{"formula": "hydroxylated wurtzite ZnO(0001) (5.6 bridging OH nm⁻²)", "case": "reaction OH* + EtOH → OEt* + H2O (surface group's replacement), 1.08 nm² slab cell", "xc": "RPBE//r²SCAN+rVV10", "remark": "not checked against measurements; the polar slab has an unscreened field", "best-site reaction energy including product desorption, from separated reactants to separated products (best of the sites found) [eV]": 0.10}
{"formula": "reaction Cu(hfac)(cod)* → Cu(hfac)* + cod* on Al-terminated θ-CuAl2(001) precovered with 13.7 H per nm²", "case": "1.83 nm² cell, cod: 1,5-cyclooctadiene, hfac: hexafluoroacetylacetonate", "xc": "r²SCAN+rVV10//rev-vdW-DF2", "remark": "the same calculation in rev-vdW-DF2 missed its lab check on clean surfaces' barriers; the barrier may be too high, as the path starts above the reactants' lowest state; the surface itself rearranges; the layer rearranges into a higher form than its reference, and a lower one may exist; may include a further rebuilding of the surface; the path may rise further; any barrier to entering the layer is left out; only an estimate, as no saddle converged; further bonds break past the saddle", "saddle-point energy with respect to the gaseous reactant [eV]": -2.18}
{"formula": "amorphous gallium zinc oxide with an atomic Ga:Zn ratio of 1:5", "case": "Ga atom (bonded to 4 O; 2.46 Å from the defect) at interstitial H (charge +1; as a hydroxyl; nearest metals Zn at 2.4 Å, Ga at 2.5 Å, Zn at 2.6 Å, Ga at 2.6 Å and Zn at 2.8 Å)", "xc": "LAK on r²SCAN geometries", "remark": "such values missed their lab check; a learned potential made the glass", "⁷¹Ga C_Q [MHz]": 15.2}
{"formula": "4H-SiC", "case": "N_C-O_C associate, at two h-type C lattice sites, spin moment 1 μB in the +2 charge state and 0 μB in the +1 charge state, the +1 state being metastable rather than the lowest-energy form", "xc": "HSE06 + one-dimensional multiphonon theory", "remark": "the pair isn't bound at some charges; such values missed their lab check badly, and real capture can be far faster", "direct multiphonon hole capture cross-section at room temperature, charge state +1 [cm²]": 4.2e-19, "direct multiphonon hole capture cross-section at 150 K, charge state +1 [cm²]": 3.7e-20, "direct multiphonon hole capture cross-section at 450 K, charge state +1 [cm²]": 1.5e-18, "Cp (300 K, direct multiphonon capture, defect charge q = +1 before capture) [cm³/s]": 3.8e-12, "Ea(σp) near 300 K, q = +1 before capture [eV]": 0.09}
{"formula": "gaseous ZrCl(OH)3", "case": "name: chlorotrihydroxozirconium", "xc": "binary-encounter-Bethe (BEB) theory on G0W0 levels//ωB97X-D3(BJ)", "remark": "not checked against measurements", "Maxwellian-averaged ionization rate coefficient at an electron temperature of 2 eV [m³/s]": 2.5e-16, "Maxwellian-averaged ionization rate coefficient at an electron temperature of 3 eV [m³/s]": 2.4e-15, "Maxwellian-averaged ionization rate coefficient at an electron temperature of 5 eV [m³/s]": 1.7e-14, "Maxwellian-averaged ionization rate coefficient at an electron temperature of 10 eV [m³/s]": 9.3e-14}
{"formula": "HfZrO4", "sg": "Cmmm", "case": "point defect Rh_Hf", "xc": "DD-RSH-CAM", "remark": "a further charge may be stable", "maximum stable charge state [e]": 3, "lowest thermodynamically stable charge state [e]": -5}
{"formula": "zinc-blende BN", "case": "Be_B-Vac_N associate, lowest formation energy configuration for each q", "xc": "DD-r²SCAN", "remark": "not checked against measurements", "relaxation volume for q = +2, EF at the VBM [Å^3]": 6.0, "defect relaxation volume in charge state +2 at EF = E_CBM [Å^3]": 7.2, "linear strain dependence of the formation energy under in-plane biaxial tension on (001), defect charge +2, Fermi level pinned at the valence band edge [meV/%]": -243, "dE_f/dε for uniaxial stress ∥ [110] (ε > 0 in tension, q = +2, EF = E_VBM, min. over orientations) [meV/%]": -161, "maximum strain derivative of the defect formation energy over orientations, uniaxial tension along [110], charge state +2, Fermi level at the VBM [meV/%]": -84}
{"formula": "interstitial H in amorphous In2O3 (in cells of 150 atoms)", "xc": "HSE06", "remark": "a learned potential made the glass; not checked against measurements; the RPA puts such levels lower in energy; some of its traps are shallow in r2SCAN, and may ionise in a larger cell", "spread (1σ) of the +1/-1 defect transition level over sites [eV]": 0.34, "σ of ε(+1/-1) over sites, after any downhill hop at each charge [eV]": 0.32}